With r2SCAN with semicore states, we obtain for an O atom (bonded to 1 In and 3 Zn at 1.96 to 2.16 Å) in amorphous In-Zn mixed oxide with a molar In-to-Zn ratio of 1:5 (melt-quench model no. 3, without defects) (remark: such values missed their lab check; a learned potential made the glass) a ¹⁷O quadrupolar coupling constant C_Q of -2.31 MHz.

With HSE06 ΔSCF on r2SCAN+rVV10 geometries, we obtain for an F atom (in HF, which has no bond to the surface; bonded to H; accepting 2 H bonds from O, donating an H bond to O) of reacted atomic F (turned into HF (with H from the slab, with no bond to the surface)) on α-cristobalite SiO2(101) surface with 4.9 single silanol groups per nm² (0.61 nm⁻² coverage) (remark: its lab check passed, but had no case like this; other products may be lower; less sure, as electrons probably drifted into a level that the hole pulls down) an EB(F 1s) (adsorbate-free surface E_vac = 0, calibrated to one experimental line) of 692.54 eV.

Calculations on the polar orthorhombic Pca21 phase of ZrO2 with sulfur on 3.12% of the anion sites (unclamped Zr32O62S2 supercell, homogeneous polarization inversion that interconverts the polar and nonpolar layers) with r2SCAN (remark: not checked against measurements) yield a transition-state energy for polarization switching, relative to the initial polar state of 68.6 meV per formula unit, an energy of the switched state referenced to the as-built state, dopants staying on the same sites of 32.6 meV per formula unit and a switched charge density along c divided by two (Ps) of 52.2 μC cm⁻².

With r2SCAN, we obtain for Al at the coincidence interface of Rh(111) with N-terminated wurtzite AlN(000-1) (substituting on the most compressed Rh site, one solute atom per 0.75 nm², matched at 4:3 surface cells, rotated by 30°, AlN strained by -0.1% and -0.1%) (remark: not checked against measurements; an idealized interface, with no sites tried inside the AlN) an impurity segregation energy with respect to the substitutional position in bulk Rh (negative = attractive) of -0.12 eV.

Calculations on B on the Hf site in monoclinic hafnium oxide [P21/c] (defect charge +3, off-center B resembling an interstitial next to a vacancy, scattering by free carriers excluded, 1e20 defects per cm³, mean over crystal directions) with HSE06 (partly with r2SCAN force constants) + T-matrix and Boltzmann transport (remark: the same calculation in r2SCAN missed its lab check on dopants that give free carriers; the host's anharmonic force constants fit less well than usual) yield a κ_lat at 300 K with the defects modeled as pure mass disorder of 12.2 W m-1 K-1.

Calculations on the gas-phase abstraction Rh(MeCp)(chd) + NH2 → Rh(cyclo[CH2CHCHCHCHCH])(MeCp) + NH3 (chd: 1,3-cyclohexadiene) with transition-state theory with Eckart tunneling on PW6B95-D3(BJ)//ωB97X-D3(BJ) (remark: not checked against measurements; overstated, as the saddle lies below the reactants) yield a common logarithm of the high-pressure limiting rate coefficient in cm³ molecule⁻¹ s⁻¹ at 100 °C of -13.9, a common logarithm of the high-pressure limiting rate coefficient in cm³ molecule⁻¹ s⁻¹ at 200 °C of -13.7, a common logarithm of the high-pressure limiting rate coefficient in cm³ molecule⁻¹ s⁻¹ at 300 °C of -13.6 and a common logarithm of the high-pressure limiting rate coefficient in cm³ molecule⁻¹ s⁻¹ at 400 °C of -13.5.

Calculations on an O atom (bonded to 4 In; 2.91 Å from the defect) at an O vacancy holding one H (charge +1; as H on metal; the missing O was bonded to 3 In and 1 Ga; nearest metals In at 2.0 Å, In at 2.4 Å, Ga at 2.5 Å, In at 2.6 Å and In at 2.8 Å) in amorphous In-Ga mixed oxide with a molar In-to-Ga ratio of 3:1 with HSE06 on r2SCAN geometries (remark: such values missed their lab check; a learned potential made the glass; includes a lasting rearrangement of the glass) yield a ¹⁷O quadrupolar coupling constant C_Q of 3.04 MHz.

With HSE06 on r2SCAN geometries, we obtain for an O atom (bonded to 1 In and 2 Ga; 2.82 Å from the defect) at an O vacancy holding one H (charge +1; as H on metal; the missing O was bonded to 1 In and 2 Ga; nearest metals Ga at 1.6 Å, In at 2.2 Å, Ga at 2.8 Å, In at 3.4 Å and Ga at 3.6 Å) in amorphous In-Ga oxide (In:Ga = 1:1) (remark: such values missed their lab check; a learned potential made the glass; includes a lasting rearrangement of the glass) a ¹⁷O quadrupolar coupling constant C_Q of 5.94 MHz.

Calculations on Ca on the Si site in 4H-silicon carbide (4H polytype, charge 0, spin 1, on the quasi-cubic site of Si, about Cs symmetry, nucleus: C with 3 Si at 1.84 to 1.86 Å and 1 Ca at 2.24 Å, with the most spin, mean of 2 alike) with HSE06 yield a principal ¹³C hyperfine coupling constant of smallest magnitude of 2.26 MHz, a ¹³C hyperfine tensor eigenvalue with the second-largest absolute value of 2.39 MHz, a ¹³C hyperfine tensor eigenvalue with the largest absolute value of 87.9 MHz and a part of the ¹³C hyperfine constant a_iso due to core-electron spin polarization of -32.9 MHz.

Calculations on the reaction Ga-O + H2O → Ga-OH + H-O of one molecule with one Ga-O bond in InGaZnO4 (amorphous) (at the bond with the lowest-energy activated complex found) with r2SCAN on r2SCAN+rVV10 geometries (remark: barely checked against measurements; a learned potential made the glass; probably about 0.2 eV too low, to judge by coupled cluster on molecules; the search is unsure in glasses with a metal; the molecule may have easier ways to react; a higher saddle may lie on the way; includes the molecule's move from another atom, where it may react more easily) yield a reaction barrier measured from the molecule's most stable state beside the bond of 0.87 eV.

Calculations on an ordered monolayer of the thiol C12H26S (R-SH → RS* + ½ H2, R = dodecyl) on pristine RuAl(110) (3.99 × 10¹⁴ molecules/cm², 1 per cell) with rev-vdW-DF2 (remark: r2SCAN+rVV10's magnetism here may be an artefact) yield a number of gauche defects in the chains of 0 per cell, an average number of bonds to the surface of 2 per molecule and an average distance from the adsorbate's S to the surface Ru atoms it is bonded to of 2.33 Å.

Calculations on Ti on the Cd site in cadmium telluride (chemical potentials referenced to the elemental phases) with rev-vdW-DF2 with HSE06 band edges (remark: not checked against measurements) yield a formation energy with the Fermi level at midgap of 0.34 eV and a q minimizing the formation energy E_f(q) at EF = Eg/2 above the VBM of 1 e.

Calculations on Y_i in a-SiCN:H ([H] = 21 at.%) (net charge +1, mean of the cells) with r2SCAN+rVV10 on r2SCAN geometries (remark: not checked against measurements; the glass is a bond-switching model; the guest binds to a flaw of the glass in some cells; the glass settles at the lowest site, which raises the barrier; a lower path may be missing) yield an overall barrier to travel 10 Å from the most stable position of 3.93 eV.

Calculations on Cu on the Mo site in 2H-molybdenum diselenide [P63/mmc] with HSE06 (remark: this method missed its lab check on levels) yield a zero-phonon transition energy for electron capture by the q = 0 defect of 0.94 eV, a relaxation energy for electron capture in charge state 0 of 0.07 eV, a photoluminescence peak energy for radiative recombination of a conduction-band electron with the defect in charge state 0 of 0.87 eV and an emission FWHM at 300 K for electron capture in charge state 0 of 0.14 eV.

Calculations on O_i defect in amorphous Ga-Zn oxide, cation ratio Ga:Zn = 5:1 (average over sites) with HSE06 + transition-state theory with r2SCAN prefactors (remark: a learned potential made the glass; not checked against measurements; a lower hop is often missed) yield a log10 Γ for the lowest-barrier hop of the extra oxide ion, Γ in s⁻¹, q = -2, 100 °C of -0.5, a log10 Γ for the lowest-barrier hop of the extra oxide ion, Γ in s⁻¹, q = -2, 250 °C of 3.5 and a log10 Γ for the lowest-barrier hop of the extra oxide ion, Γ in s⁻¹, q = -2, 400 °C of 5.7.

Calculations on Mn on Si's site in Si2N2O [Cmc21] (charge -2, spin 5/2, about C1 symmetry, nucleus: O with 1 Si at 1.56 Å and 1 Mn at 1.92 Å, 1.92 Å from the atom with the most spin) with r2SCAN on HSE06 geometries yield an e²qQ/h for ¹⁷O of -2.00 MHz and a N↑ − N↓ in the atom's Voronoi cell of 0.106 electrons.

Calculations on an O atom (bonded to 4 In; 2.98 Å from the defect) at an O vacancy with one H 2.5 Å away (charge -1; as H on metal; the missing O was bonded to 3 In; the metals nearest to the vacant site are In at 1.7 Å, In at 2.0 Å, In at 2.5 Å, In at 3.3 Å and In at 4.0 Å) in amorphous In2O3 with r2SCAN (remark: such values missed their lab check; a learned potential made the glass; it may ionize in a larger cell; metals trap two of the electrons, and in HSE06 such forms are almost never as stable as charge +1) yield a ¹⁷O quadrupolar coupling constant C_Q of 1.82 MHz and an EFG asymmetry parameter η of 0.50.

Calculations on CH3CHOH* → CH3COH* + H* on Pt(111) with harmonic transition-state theory on RPBE//rev-vdW-DF2 yield a log10 k_fwd (s⁻¹) at 200 °C of 8.3, a log10 k_fwd (s⁻¹) at 300 °C of 9.1, a log10 k_fwd (s⁻¹) at 400 °C of 9.6 and a log10 of the backward rate constant in site⁻¹ s⁻¹ at 300 °C and unit coverages of 4.6.

Calculations on interstitial Mn in PbZrO3 [Pbam] with r2SCAN with HSE06 band edges (remark: a lower state may be missing; a further charge may be stable) yield a highest thermodynamically stable charge state of 4 e.

Calculations on an O atom (bonded to 3 In; 2.70 Å from the defect) at interstitial H (charge +1; as a hydroxyl; nearest metals In at 2.6 Å, In at 2.7 Å, In at 2.7 Å, In at 2.8 Å and In at 2.8 Å) in amorphous In-Zn mixed oxide with a molar In-to-Zn ratio of 5:1 with r2SCAN (remark: such values missed their lab check; a learned potential made the glass) yield a ¹⁷O quadrupolar coupling constant C_Q of 4.80 MHz and an EFG asymmetry parameter η of 0.26.

With r2SCAN, we obtain for Be on Ga's site next to Be on Ga's site in wurtzite GaN [P63mc] (in its lowest form at each charge) (remark: the pair may not be bound; not checked against measurements) a lowest principal elastic dipole moment at charge -2 and EF = Ev (positive sign: defect expands the lattice) of -18.5 eV, a middle principal elastic dipole moment at charge -2, Fermi level at VBM (sign convention: positive expands the crystal) of -18.1 eV and a maximum principal elastic dipole, charge -2, EF − E_VBM = 0 (positive for expansion) of -12.1 eV.

Calculations on an In atom (bonded to 6 O; 2.56 Å from the defect) at interstitial H (charge +1; as a hydroxyl; nearest metals Zn at 2.2 Å, In at 2.4 Å, In at 2.6 Å, Ga at 2.6 Å and In at 2.9 Å) in amorphous oxide with a metal composition of In:Ga:Zn = 3:1:1 with HSE06 on r2SCAN geometries (remark: such values missed their lab check, which had only other elements; a learned potential made the glass; the sign means little, as η is near 1) yield a ¹¹⁵In quadrupolar coupling constant C_Q of -209 MHz.

With r2SCAN+rVV10, we obtain for Sr on Zn's site in MgZnSe2 [P-4m2] (an ordered alloy) a Q_Bader(Sr), q = 0 of 1.50 e.

With RPBE on rescaled r2SCAN geometries, we obtain for a free-standing 1.17 nm thick (110) film of Nb [Im-3m] (5 atomic layers, with 6.4 O atoms/nm² adsorbed in an ordered layer on the top face, 300 K, current along [1-1-1]) (remark: not checked against measurements) a ballistic electrical conductance per unit transverse length of 15.9 G₀/nm, a ballistic conductance normalised to cross-sectional area of 1.04 ×10¹⁵ S/m², a specific ballistic conductance (G/A) divided by its bulk value of 0.568, a relative conductivity σ/σ_bulk (constant-τ approximation, same τ for both) of 0.339 and a ballistic conductance ratio G/G_clean (same crystallographic direction) of 0.773.